First-principles data

When GeSiS$_4$ (I$\bar{4}$) is calculated with DFT (PBEsol), the single-crystal elastic constant C33 is 44.23 GPa, the single-crystal elastic constant C44 is 28.79 GPa, the ν$_H$ is 0.218, the polycrystalline longitudinal elastic wave velocity v$_l$ is 4.059 km/s, the polycrystalline transverse sound velocity is 2.437 km/s and the Debye temperature Θ$_D$ from the average sound velocity is 284.2 K.
When yttrium(III) telluride (R$\bar{3}$c) is calculated with DFT (PBEsol), the lowest q = 0 optical phonon frequency ν$_{opt}$ (minus sign if imaginary) is 36.88 cm^-1, the lattice thermal conductivity at 300 K, averaged over x, y and z is 1.880 W m-1 K-1, the in-plane (⊥ c) lattice thermal conductivity at 300 K is 1.439 W m-1 K-1, the c-axis lattice thermal conductivity at 300 K is 2.762 W m-1 K-1 and the direction-averaged lattice contribution to the thermal conductivity at 300 K with every element isotopically pure is 1.890 W m-1 K-1.
We ran PBEsol+SOC on Ni$_5$Au (P4/mmm) and found that its total magnetic moment per atom is 0.48 Bohr magnetons per atom.
When Ti$_3$Pt$_3$Ge$_2$Pb (I$\bar{4}$m2) is calculated with r2SCAN meta-GGA (remark: without LO-TO splitting), the maximum zone-center phonon frequency (no LO-TO splitting) is 286 cm^-1.